First-principles data

ordered InP0.5As0.5 (space group P3m1, No. 156), (0001) in-plane biaxial strain of +1.2%
functional: r2SCAN
remark: without LO-TO splitting
highest-frequency Γ mode without LO–TO splitting: 323 1/cm

ordered YSc0.5In0.5N2 (space group P4/mmm, No. 123), (001) in-plane biaxial strain of -1.5%
functional: vdW-DF3-opt1
remark: without LO-TO splitting
highest-frequency Γ mode without LO–TO splitting: 488 1/cm